Calculated properties

At the r2SCAN+rVV10//rev-vdW-DF2 level, (CH₃)₃CN/NbSi₂(101̄2) adlayer system with Si termination (supercell area of 2.05 nm²) (remark: not checked against measurements; the surface itself rearranges; may be far too high, as forms that rebuild the surface were set aside) shows a mean formation energy per adsorbate (4.4 per nm², against CH4(g), NH3(g) and H2(g)) of 2.95 eV and a mean formation energy per adsorbate (4.9 per nm², against CH4(g), NH3(g) and H2(g)) of 3.51 eV.
According to r2SCAN+rVV10//rev-vdW-DF2, molybdenum adatoms on the (111) face of molybdenum (supercell area of 1.2 nm²) (remark: not checked against measurements) has a mean formation energy per adsorbate (0.8 per nm², against Mo(s)) of 0.24 eV, a mean formation energy per adsorbate (5.8 per nm², against Mo(s)) of 0.00 eV and a mean formation energy per adsorbate (17.5 per nm², against Mo(s)) of 0.02 eV.
According to rev-vdW-DF2, C adlayer on the Al-terminated Al₃Ta(110) surface (supercell area of 1.4 nm²) (remark: not checked against measurements) has a mean formation energy per adsorbate (0.7 per nm², against CH4(g) and H2(g)) of 2.57 eV.
According to rev-vdW-DF2, an adlayer of atomic P on Si-terminated Mo5Si3(110) (1.01 nm² cell) (remark: not checked against measurements) has a mean formation energy per adsorbate (15.9 per nm², against PH3(g) and H2(g)) of -0.42 eV, a mean formation energy per adsorbate (16.9 per nm², against PH3(g) and H2(g)) of -0.39 eV and a mean formation energy per adsorbate (17.9 per nm², against PH3(g) and H2(g)) of -0.33 eV.
According to RPBE//rev-vdW-DF2, an adlayer of NH on Al/Co-terminated CoAl(110) (0.91 nm² cell) (remark: not checked against measurements; may include the slab's own magnetism) has a mean formation energy per adsorbate (8.8 per nm², against NH3(g) and H2(g)) of 0.14 eV.
At the optB88-vdW//rev-vdW-DF2 level, the I(ad) layer on Sc/Si-terminated ScSi(010) (cell edges c < a < b) (supercell area of 1.16 nm²) (remark: not checked against measurements; the program warned about an electronic state) shows a mean formation energy per adsorbate (6.0 per nm², against I2(g)) of -2.38 eV and a mean formation energy per adsorbate (6.9 per nm², against I2(g)) of -2.27 eV.
According to rev-vdW-DF2, an adlayer of NH on Ru(10-11) (0.93 nm² cell) has a mean formation energy per adsorbate (13.0 per nm², against NH3(g) and H2(g)) of -0.17 eV and a mean formation energy per adsorbate (15.1 per nm², against NH3(g) and H2(g)) of 0.13 eV.
At the r2SCAN+rVV10//rev-vdW-DF2 level, Al(CH₃)/Al₃Ti(110) adlayer system with Al termination (supercell area of 1.4 nm²) (remark: not checked against measurements; at best metastable in rev-vdW-DF2) shows a mean formation energy per adsorbate (12.1 per nm², against Al(s), CH4(g) and H2(g)) of 0.75 eV and a mean formation energy per adsorbate (12.9 per nm², against Al(s), CH4(g) and H2(g)) of 0.87 eV.
According to rev-vdW-DF2, O adatom layer on the (110) face of tungsten (supercell area of 1.14 nm²) (remark: the surface itself rearranges; lies above a mixture of thinner and denser layers in rev-vdW-DF2; may be far too high, as forms that rebuild the surface were set aside) has a mean formation energy per adsorbate (15.8 per nm², against O2(g)) of -3.72 eV.
According to RPBE//rev-vdW-DF2, an adlayer of acac on Al-terminated RuAl(100) (1.61 nm² cell, acac: acetylacetonate) (remark: not checked against measurements) has a mean formation energy per adsorbate (0.6 per nm², against CH4(g), H2O(g) and H2(g)) of 4.81 eV, a mean formation energy per adsorbate (2.5 per nm², against CH4(g), H2O(g) and H2(g)) of 4.66 eV, a mean formation energy per adsorbate (3.1 per nm², against CH4(g), H2O(g) and H2(g)) of 4.89 eV, a mean formation energy per adsorbate (3.7 per nm², against CH4(g), H2O(g) and H2(g)) of 5.40 eV and a mean formation energy per adsorbate (5.0 per nm², against CH4(g), H2O(g) and H2(g)) of 6.23 eV.
At the rev-vdW-DF2 level, F adatom layer on the (111) face of nickel (supercell area of 0.85 nm²) (remark: not checked against measurements) shows a mean formation energy per adsorbate (1.2 per nm², against F2(g)) of -2.94 eV, a mean formation energy per adsorbate (4.7 per nm², against F2(g)) of -2.92 eV, a mean formation energy per adsorbate (7.1 per nm², against F2(g)) of -2.85 eV, a mean formation energy per adsorbate (9.4 per nm², against F2(g)) of -2.78 eV, a mean formation energy per adsorbate (11.8 per nm², against F2(g)) of -2.67 eV and a mean formation energy per adsorbate (14.2 per nm², against F2(g)) of -2.55 eV.
According to optB88-vdW//rev-vdW-DF2, an adlayer of Me-amd on Al-terminated θ-CuAl2(001) (1.46 nm² cell, Me-amd: N,N'-dimethylacetamidinate) (remark: not checked against measurements) has a mean formation energy per adsorbate (0.7 per nm², against CH4(g), NH3(g) and H2(g)) of 2.18 eV, a mean formation energy per adsorbate (1.4 per nm², against CH4(g), NH3(g) and H2(g)) of 2.15 eV, a mean formation energy per adsorbate (2.1 per nm², against CH4(g), NH3(g) and H2(g)) of 2.18 eV, a mean formation energy per adsorbate (2.7 per nm², against CH4(g), NH3(g) and H2(g)) of 2.28 eV and a mean formation energy per adsorbate (3.4 per nm², against CH4(g), NH3(g) and H2(g)) of 2.50 eV.
According to RPBE//rev-vdW-DF2, an adsorbed N(CH₃)₂ layer on Si-terminated h-MoSi₂(101̄1) (supercell area of 1.07 nm²) (remark: not checked against measurements; the surface itself rearranges; at best metastable in rev-vdW-DF2; may be far too high, as forms that rebuild the surface were set aside) has a mean formation energy per adsorbate (7.5 per nm², against CH4(g), NH3(g) and H2(g)) of 4.03 eV.
At the rev-vdW-DF2 level, an adlayer of atomic H on Ir(111) (1.03 nm² cell) shows a mean formation energy per adsorbate (1.0 per nm², against H2(g)) of -0.50 eV, a mean formation energy per adsorbate (3.9 per nm², against H2(g)) of -0.49 eV, a mean formation energy per adsorbate (5.8 per nm², against H2(g)) of -0.48 eV, a mean formation energy per adsorbate (7.8 per nm², against H2(g)) of -0.47 eV, a mean formation energy per adsorbate (9.7 per nm², against H2(g)) of -0.46 eV and a mean formation energy per adsorbate (11.6 per nm², against H2(g)) of -0.45 eV.
According to r2SCAN+rVV10//rev-vdW-DF2, CH₂CHCH₂/CoSi₂(111) adlayer system with Si termination (supercell area of 1.12 nm²) (remark: not checked against measurements) has a mean formation energy per adsorbate (0.9 per nm², against CH4(g) and H2(g)) of 2.48 eV, a mean formation energy per adsorbate (1.8 per nm², against CH4(g) and H2(g)) of 2.55 eV, a mean formation energy per adsorbate (2.7 per nm², against CH4(g) and H2(g)) of 2.68 eV and a mean formation energy per adsorbate (3.6 per nm², against CH4(g) and H2(g)) of 2.80 eV.
According to r2SCAN+rVV10//rev-vdW-DF2, SiCl adlayer on the Rh(111) surface (supercell area of 1.01 nm²) (remark: at best metastable in rev-vdW-DF2; may be far too high, as forms that rebuild the surface were set aside; the slab's lower magnetic state isn't used) has a mean formation energy per adsorbate (10.9 per nm², against SiH4(g), HCl(g) and H2(g)) of -2.32 eV.
According to r2SCAN+rVV10//rev-vdW-DF2, a layer of adsorbed SiH on Si-terminated C49 TiSi₂(021) (lattice parameters a < c < b) (supercell area of 1.36 nm²) (remark: not checked against measurements) has a mean formation energy per adsorbate (11.8 per nm², against SiH4(g) and H2(g)) of -0.31 eV and a mean formation energy per adsorbate (12.5 per nm², against SiH4(g) and H2(g)) of -0.26 eV.
At the rev-vdW-DF2 level, Cp/NiAl(110) (Al/Ni-terminated) (supercell area of 1.64 nm²) (remark: not checked against measurements; at best metastable in rev-vdW-DF2) shows a mean formation energy per adsorbate (4.9 per nm², against CH4(g) and H2(g)) of 6.13 eV.
At the rev-vdW-DF2 level, OH adsorbed on N/Ti-terminated TiN(100) (supercell area of 1.07 nm²) (remark: not checked against measurements) shows a mean formation energy per adsorbate (0.9 per nm², against H2O(g) and H2(g)) of -0.93 eV, a mean formation energy per adsorbate (3.7 per nm², against H2O(g) and H2(g)) of -1.08 eV, a mean formation energy per adsorbate (5.6 per nm², against H2O(g) and H2(g)) of -1.06 eV, a mean formation energy per adsorbate (7.5 per nm², against H2O(g) and H2(g)) of -1.04 eV, a mean formation energy per adsorbate (9.3 per nm², against H2O(g) and H2(g)) of -1.03 eV and a mean formation energy per adsorbate (11.2 per nm², against H2O(g) and H2(g)) of -1.00 eV.
At the optB88-vdW//rev-vdW-DF2 level, CH₃C/Mo₃Si(110) adlayer system with Si termination (supercell area of 1.35 nm²) (remark: not checked against measurements) shows a mean formation energy per adsorbate (0.7 per nm², against CH4(g) and H2(g)) of 1.81 eV, a mean formation energy per adsorbate (3.0 per nm², against CH4(g) and H2(g)) of 1.78 eV, a mean formation energy per adsorbate (4.4 per nm², against CH4(g) and H2(g)) of 1.85 eV, a mean formation energy per adsorbate (5.9 per nm², against CH4(g) and H2(g)) of 1.92 eV, a mean formation energy per adsorbate (7.4 per nm², against CH4(g) and H2(g)) of 1.99 eV and a mean formation energy per adsorbate (8.9 per nm², against CH4(g) and H2(g)) of 2.15 eV.
At the rev-vdW-DF2 level, the Si-terminated IrSi(011) surface with adsorbed O atoms (lattice axes b < a < c) (supercell area of 1.57 nm²) (remark: not checked against measurements; the surface itself rearranges; may be far too high, as forms that rebuild the surface were set aside) shows a mean formation energy per adsorbate (14.0 per nm², against O2(g)) of -2.37 eV and a mean formation energy per adsorbate (14.6 per nm², against O2(g)) of -2.26 eV.
At the r2SCAN+rVV10//rev-vdW-DF2 level, a layer of adsorbed CH₃O on Ni/Si-terminated NiSi(010) (lattice parameters b < a < c) (supercell area of 1.16 nm²) (remark: not checked against measurements; the surface itself rearranges; may be far too high, as forms that rebuild the surface were set aside) shows a mean formation energy per adsorbate (10.4 per nm², against CH4(g), H2O(g) and H2(g)) of 0.37 eV.
According to optB88-vdW//rev-vdW-DF2, the NH₂(ads) layer on HfSi(210) (Si-term., b < c < a) (supercell area of 1.07 nm²) (remark: not checked against measurements; the surface itself rearranges; at best metastable in rev-vdW-DF2) has a mean formation energy per adsorbate (13.1 per nm², against NH3(g) and H2(g)) of -0.33 eV.
According to rev-vdW-DF2, an adlayer of atomic N on Si-terminated MnP-type RhSi(011) (axes b < a < c) (1.58 nm² cell) (remark: not checked against measurements; the surface itself rearranges; at best metastable in rev-vdW-DF2) has a mean formation energy per adsorbate (13.9 per nm², against N2(g)) of 0.72 eV.
According to rev-vdW-DF2, HCOO adlayer on the Co(0001) surface (supercell area of 0.85 nm²) (remark: not checked against measurements) has a mean formation energy per adsorbate (8.2 per nm², against H2O(g), CH4(g) and H2(g)) of 1.19 eV, a mean formation energy per adsorbate (9.4 per nm², against H2O(g), CH4(g) and H2(g)) of 1.46 eV and a mean formation energy per adsorbate (10.6 per nm², against H2O(g), CH4(g) and H2(g)) of 1.70 eV.
At the optB88-vdW//rev-vdW-DF2 level, BH adlayer on the Pt(111) surface (supercell area of 1.29 nm²) shows a mean formation energy per adsorbate (14.8 per nm², against BH3(g) and H2(g)) of -1.55 eV.
According to RPBE//rev-vdW-DF2, CH₃CH(CH₂)CH₃ adsorbed on Al/Rh-terminated RhAl(110) (supercell area of 1.01 nm²) (remark: not checked against measurements; lies above a mixture of thinner and denser layers in rev-vdW-DF2) has a mean formation energy per adsorbate (2.0 per nm², against CH4(g) and H2(g)) of 3.64 eV.
At the r2SCAN+rVV10//rev-vdW-DF2 level, I-covered IrAl(110) surface with Al/Ir termination (atomic I adlayer) (supercell area of 1.02 nm²) (remark: not checked against measurements) shows a mean formation energy per adsorbate (6.8 per nm², against I2(g)) of -1.64 eV, a mean formation energy per adsorbate (7.8 per nm², against I2(g)) of -1.46 eV and a mean formation energy per adsorbate (8.8 per nm², against I2(g)) of -1.13 eV.
At the r2SCAN+rVV10//rev-vdW-DF2 level, N(CH₃)₂ adsorbed on Al/Sc-terminated Al₃Sc(111) (supercell area of 1.16 nm²) (remark: not checked against measurements; the surface itself rearranges) shows a mean formation energy per adsorbate (6.0 per nm², against CH4(g), NH3(g) and H2(g)) of 1.82 eV.
According to r2SCAN+rVV10//rev-vdW-DF2, an adlayer of SiH3 on Si/Ti-terminated Ti5Si3(0001) (1.44 nm² cell) (remark: not checked against measurements; the surface itself rearranges; run without spin, with rev-vdW-DF2's change with spin added) has a mean formation energy per adsorbate (6.9 per nm², against SiH4(g) and H2(g)) of -0.85 eV and a mean formation energy per adsorbate (8.3 per nm², against SiH4(g) and H2(g)) of -0.54 eV.